First-principles data

Formula	Space group	System	Method	Remark	Result	lab value
O<sub>4</sub>SiSn(100) surface	P-42<sub>1</sub>m	8.9 Å thick film	GGA-PBE	-	E<sub>vac</sub> − E<sub>VBM</sub> 7.35 eV	-
La<sub>2</sub>OS<sub>2</sub>(010) surface	Pnma	8.1 Å thick film	GGA-PBEsol	-	surface energy σ 0.94 J m-2	-
strontium hafnium copper antimonide SrHfCu<sub>2</sub>Sb<sub>4</sub>	P4mm	neutral O in an interstitial position, 32 atoms/cell	GGA-PBE	-	largest atomic shift in the host crystal 0.424 Å	-
B2 CoFe	Pm-3m	(110) surface, 10.0 Å film	GGA-PBE	-	surface energy σ 2.28 J m-2	-
potassium (K)	-	(0001) thin film, around 8 angstroms thick, outermost potassium swapped out for rubidium	PBE+D3(BJ)	-	vacuum work function 2.38 eV	-
Cu3Au-type Ni<sub>3</sub>Pt(111) surface	-	4.2 Å thick film	GGA-PBEsol	-	N(E) within ~0.2 eV of E<sub>F</sub> 1.869 states/eV per atom; spin polarisation near the Fermi level -77.69 %; maximum site-projected spin moment 0.790 μ_B	-
scandium gallium nitride Sc<sub>3</sub>GaN<sub>4</sub>	Cmmm	-	DFT-LDA	-	lattice constant a 6.123 Å; b 8.859 Å; c lattice constant 3.093 Å; mass density 5.159 g cm⁻³; average nearest-neighbor distance 2.162 Å; mean nearest-neighbour (NN) distance of gallium for a coordination number of 6 2.175 Å	-
As<sub>2</sub>BiMg<sub>6</sub>Sb	Fmm2	neutral As vacancy, 30 atoms/cell	GGA-PBE	-	average nearest-neighbor outward relaxation at the defect site 0.078 Å; largest atomic shift in the host crystal 0.550 Å	-
zinc (Zn)	-	(0001) thin film, ca. 7 Å thick	GGA-PBE	-	vacuum work function 4.24 eV	-
CNNb<sub>2</sub>(11-20) surface	P3m1	8.1 Å thick film	GGA-PBE	-	N(E) within ~0.2 eV of E<sub>F</sub> 0.532 states/eV per atom	-
CGe<sub>5</sub>Si<sub>2</sub>(11-20) surface	P3m1	3.8 Å thick film	GGA-PBEsol	-	surface energy σ 0.54 J m-2	-
lead selenide (PbSe)	Cmcm	ultrathin sheet, 3-layer	rev-vdW-DF2	-	cleavage energy E<sub>cl</sub> 0.44 J m-2	-
silica (SiO<sub>2</sub>)	I-4	(110) surface plane, 12.5 Å thick film	BKS (force field)	doubtful	surface energy σ 2.47 J m-2	SiO2 (amorphous, fused silica): mean surface energy 0.3 J/m² (approximate, solid-vapour)
AsI3	R-3	-	PBE+D3(BJ)	-	mass density 5.224 g cm⁻³; average nearest-neighbor distance 2.828 Å; lattice constant a 7.081 Å; c lattice constant 20.01 Å; mean nearest-neighbour (NN) distance of arsenic for a coordination number of 6 2.869 Å	density 4.73 g/cm³ (hexagonal, 298 K), a = 7.193, c = 21.372 Å
antifluorite sodium selenide(110) surface	-	14.5 Å thick film	HSE06@PBE	-	electron affinity χ 2.49 eV	-
titanium hafnium niobium carbide TiHf<sub>2</sub>NbC<sub>4</sub>	C2/m	-	r²SCAN	-	N(E) within ~0.2 eV of E<sub>F</sub> 0.207 states/eV per atom	-